As measured, KNO2 (orthorhombic) has a formation enthalpy of -369.82 kJ/mol (298.15 K). According to RPA@r2SCAN, KNO2 [C2] (remark: doubtful: it includes the strain energy of another functional's geometry) has a formation energy of -0.95 eV/atom.
At the RPA@r2SCAN level, PoSe2 [C2/m] shows a formation energy of -0.06 eV/atom.
At the LDA level, BaCaSi [Pnma] shows a formation energy of -0.47 eV/atom.
According to PBEsol, BeCd5S4Se2 [Cm] has a formation energy of -0.62 eV/atom.
At the r²SCAN level, L12 PtNi3 shows a formation energy of -0.09 eV/atom.
At the SevenNet-0 (machine-learned potential) level, SrMgGa3 [I-4m2] shows a formation energy of -0.39 eV/atom.
At the LDA level, BeCd2Hg2Te5 [P1] (remark: doubtful: it includes the strain energy of another functional's geometry) shows a formation energy of -0.25 eV/atom.
According to MACE-MPA-0 (machine-learned potential), CaY2SnO6 [R3] has a formation energy of -3.02 eV/atom.
At the MACE-MPA-0 (machine-learned potential) level, Na2YAgBr6 [R3] shows a formation energy of -1.61 eV/atom.
At the HSE06 level, MnCu2Ga [P4/mmm] (remark: not the ground state; doubtful: it relaxed to a cell whose proportions differ from the given one's by over 8%) shows a formation energy of -0.10 eV/atom.
According to r2SCAN+D3(BJ), Rb3Ag3Sb2 [R-3m] has a formation energy of -0.40 eV/atom.
At the WC level, VTi2SiC4 [P3m1] shows a formation energy of -0.09 eV/atom.
According to LDA, K2GaInO4 [P2/m] has a formation energy of -1.98 eV/atom.
At the PET-OMAD-S (machine-learned potential) level, Au2Pd2SnSb [R3m] shows a formation energy of -0.13 eV/atom.
According to r²SCAN, MoNiAl2 [P4/mmm] has a formation energy of -0.37 eV/atom.
At the LDA level, Cu4Sb [I4/m] shows a formation energy of 0.14 eV/atom.
At the PBEsol level, Mg4HgO5 [I4/m] shows a formation energy of -2.17 eV/atom.
According to r²SCAN, WNi6Sn [P4/mmm] has a formation energy of -0.06 eV/atom.
According to MS-B86bl, CoPd3Si8 [Pm-3m] has a formation energy of -0.25 eV/atom.
According to PET-OMAD-S (machine-learned potential), HfAg5 [P-62m] has a formation energy of -0.02 eV/atom.
At the r²SCAN level, HgZnSSe [P6_3mc] shows a formation energy of -0.55 eV/atom.
At the rev-vdW-DF2 level, CdGa2SnAs4 [I-42m] shows a formation energy of -0.18 eV/atom.
According to r²SCAN, Li2Ga2SeTe3 [C2] has a formation energy of -0.82 eV/atom.
At the PET-OMAD-S (machine-learned potential) level, BaAgAl3 [I4mm] shows a formation energy of -0.25 eV/atom.
Experimentally, FeSi2 (β-lebeauite, Cmce) has a formation enthalpy of -0.28 eV/atom (298 K). According to SevenNet-0 (machine-learned potential), FeSi2 [P4_2/mnm] has a formation energy of -0.13 eV/atom.
According to r2SCAN+D3(BJ), La3H3I2ClBr3 [Cm] has a formation energy of -1.92 eV/atom.
According to r²SCAN, Pt2AgAu [P2/m] has a formation energy of -0.05 eV/atom.
According to r²SCAN, TaNb3Au [Cmmm] has a formation energy of -0.08 eV/atom.
At the PBEsol+D3(BJ) level, KO2F2 [C2/m] (remark: doubtful: it includes the strain energy of another functional's geometry) shows a formation energy of -1.14 eV/atom.
At the r²SCAN level, Ta2VSi2C5 [P3m1] shows a formation energy of -0.10 eV/atom.
According to MACE-MPA-0 (machine-learned potential), Ruddlesden–Popper Sr3Ti2O7 [I4/mmm] has a formation energy of -3.24 eV/atom.
At the WC level, SrMgRh2N2 [P4/mmm] shows a formation energy of -0.49 eV/atom.